Simulation summary

We ran LDA on an ultrathin sheet of monoclinic Mo2ZrSe4Te2 (Cm) (1L) (remark: doubtful: the gap is so narrow that the bands may be crossed or inverted) and found that its theoretical smallest direct gap is 0.271 eV. We ran HSE06 on a V_{Pd} (q = 0) center (next to 2 S and 2 Se) in monoclinic Pd2SeS3 (P21) (24-atom supercell) and found that its theoretical widest gap near the Fermi level is 0.675 eV and its theoretical gap between filled and empty levels is 0.000 eV. We ran PBEsol on an Al_{Pt} (q = 0) center in cubic AlPtV6 (Pm-3) (32-atom supercell) and found that its density of states within about 0.4 eV of the Fermi level is 1.162 states/eV per atom. We ran r²SCAN on WRu4 (I4/m) and found that its formation energy is 0.07 eV per atom. When a V_{In} (q = 0) center (site 4 of 6) in monoclinic AlIn6P2As5 (Cm) (42-site supercell, all Δμ = 0 relative to the elemental phases) is calculated with PBEsol, the formation energy is 3.80 eV. When tetragonal IrSrBN (100) (P4/nmm) (film 5.6 angstroms in thickness) is calculated with optB88-vdW (remark: doubtful: it includes the strain energy of another functional's geometry), the surface energy is 1.83 J/m². When monoclinic Hf3NaO6 (Cm) is calculated with GAM (remark: doubtful: it includes the strain energy of another functional's geometry), the formation energy is -2.59 eV per atom. When a S_{O} center in rhombohedral ScLuO2 (R-3m) (doped with 12.5% sulfur) is calculated with r²SCAN+D3(BJ)-ATM (remark: doubtful), the theoretical gap between filled and empty levels is 0.000 eV.